formula & system & method & remark & result \\
\hline
V_N–2H complex near the interface of SiO$_{2}$ on the polar GaN faces & at a depth of 1.3 Å in GaN, measured from interface 1 between its Ga face (0001) and SiO$_{2}$ & HSE06 & one site in one model; the defect moves or rebonds away from this site; includes a wider rearrangement of the stack; an unsure charge correction; the passivant doesn't stay bonded at the defect; its depth differs with its charge; not checked against measurements & binding energy (positive if bound) relative to 2 free H atoms (charge +3 before and after) 3.87 eV; binding energy (positive if bound) relative to 2 free H atoms (charge +2 before and after) 4.51 eV; binding energy (positive if bound) relative to 2 free H atoms (Fermi level at the VBM of GaN) 6.64 eV \\
O vacancy with added 2 H near the interface of SiO2 on Si(001) (model 3) & z = 1.8 Å into amorphous SiO$_{2}$, with z = 0 at interface 1 & HSE06 & one site in one model; its depth differs with its charge; not checked against measurements & binding energy (positive if bound) relative to 2 free H atoms (charge 0 before and after) 5.17 eV; binding energy (positive if bound) relative to 2 free H atoms (Fermi level at the VBM of Si) 5.17 eV; binding energy (positive if bound) relative to 2 free H atoms (Fermi level at mid-gap of Si) 5.17 eV; binding energy (positive if bound) relative to 2 free H atoms (Fermi level at the CBM of Si) 5.17 eV \\
a regular Si-Si bond with added 2 H near the interface of SiO2 on Si0.75Ge0.25(001) strained to Si & 1.6 Å into the Si0.75Ge0.25 from interface 1 & r²SCAN & one site in one model; the defect moves or rebonds away from this site; not checked against measurements & binding energy (positive if bound) relative to 2 free H atoms (charge +2 before and after) 4.47 eV \\
regular Si-Si bond with added 2 H near the interface of SiO2 on relaxed Si0.25Ge0.75(001) & in the Si$_{0.25}$Ge$_{0.75}$, 0.7 Å away from interface 2 & r²SCAN & one site in one model; not checked against measurements & binding energy (positive if bound) relative to 2 free H atoms (charge 0 before and after) 4.79 eV; binding energy (positive if bound) relative to 2 free H atoms (Fermi level at the VBM of Si0.25Ge0.75) 4.79 eV; binding energy (positive if bound) relative to 2 free H atoms (Fermi level at mid-gap of Si0.25Ge0.75) 4.79 eV; binding energy (positive if bound) relative to 2 free H atoms (Fermi level at the CBM of Si0.25Ge0.75) 4.79 eV \\
complex of one oxygen vacancy and 2 hydrogen atoms near the interface of orthorhombic-phase Hf$_{0.5}$Zr$_{0.5}$O$_{2}$(100) on amorphous SiO$_{2}$ & z = 0.6 Å into amorphous SiO$_{2}$, with z = 0 at interface 1 & r²SCAN & one site in one model; includes a wider rearrangement of the stack; the passivant doesn't stay bonded at the defect; not checked against measurements & binding energy (positive if bound) relative to 2 free H atoms (Fermi level at the VBM of orthorhombic Hf0.5Zr0.5O2) 8.97 eV \\